In2S in P31m, (10-10) surface, 11.4 Å film by HSE06 hybrid DFT (remark: doubtful: it includes the strain energy of another functional's geometry) => surface energy per unit area 0.2 J/m²